Calculations on VPd2Au2 (I4/mmm) with r²SCAN yield a log moment slope with log volume of 1.53 and a hydrostatic bulk modulus of 161 GPa. With r²SCAN, we obtain for cubic CrMn2Co (Fm-3m) a log moment slope with log volume of 0.85 and a hydrostatic bulk modulus of 113 GPa. With r2SCAN+U, we obtain for orthorhombic Ba2FeInO5 (Imma) a log moment slope with log volume of 0.06 and a hydrostatic bulk modulus of 107 GPa. Calculations on tetragonal Fe5Co (P4/mmm) with r²SCAN yield a log moment slope with log volume of 0.46 and a hydrostatic bulk modulus of 191 GPa. With r²SCAN, we obtain for rhombohedral Mn3Co2 (R-3m) a log moment slope with log volume of 0.73 and a hydrostatic bulk modulus of 123 GPa. Calculations on Ba2LaReO6 (Fm-3m) with r²SCAN yield a log moment slope with log volume of 0.07 and a hydrostatic bulk modulus of 139 GPa. With r²SCAN, we obtain for tetragonal Y2ScMg (P4/mmm) a log moment slope with log volume of 1.43 and a hydrostatic bulk modulus of 43.0 GPa. Calculations on hexagonal Ti2RhGa3 (P6_3/mmc) with r²SCAN yield a log moment slope with log volume of 2.86 and a hydrostatic bulk modulus of 132 GPa.